Simulation summary

Crystal; Space group; Case; Functional; Remark; Result; lab value
87R-SiC; -; +0.8% (0001) biaxial strain; DFT-HSE06; -; theoretical bandgap energy 2.9 eV; unstrained SiC (4H, P63mc): band gap 3.26 eV (indirect)
orthorhombic perovskite ZrCaO3; -; [010] axis strained by +1.6%, remaining dimensions unchanged; rigid-ion Morse (force field); -; "E_strained − E_unstrained 3.461 meV atom⁻¹; tension-positive uniaxial stress 5.254 GPa"; -
Ni2CuCr; #22; -; PBEsol+DMFT; -; theoretical bandgap energy 0.0 eV; -
GaPdMn2N; P4/mmm; -; rSCAN; "not the ground state; doubtful: it relaxed to a cell whose proportions differ from the given one's by over 8%"; total magnetic moment per atom 1.5 μB/atom; -
SnSe; #11; uniaxial strain ∥ [100]: -1%; DFT-HSE06; -; theoretical bandgap energy 0.9 eV; unstrained SnSe (orthorhombic, Pnma): band gap 0.9 eV
KBaMo6Te6; P-6; -; DFT-r2SCAN; -; formation enthalpy -0.7 eV atom⁻¹; -
GeSi5N8; #82; -; DFT-PBEsol; -; formation enthalpy -1.0 eV atom⁻¹; -
Ni2CoGe4; #166; -; DFT-PBEsol; -; formation enthalpy -0.2 eV atom⁻¹; -
ZnNi4Sc; #216; -; DFT-r2SCAN; -; formation enthalpy -0.4 eV atom⁻¹; -
Al3Co; #194; [0001] axis strained by +2.25%, remaining dimensions unchanged; HSE12s; -; "D(E) averaged from about 0.2 eV below to about 0.2 eV above EF 0.148 states/eV per atom; E_strained − E_unstrained 6.373 meV atom⁻¹; tension-positive uniaxial stress 6.524 GPa"; -
TeSe3O; #1; uniaxial strain ∥ [010]: +4.5%; DFT-PBEsol; doubtful; effective mass of electrons 0.61 mₑ; -
BiSbTe3; C2/m; -; rev-vdW-DF2; -; formation enthalpy -0.1 eV atom⁻¹; -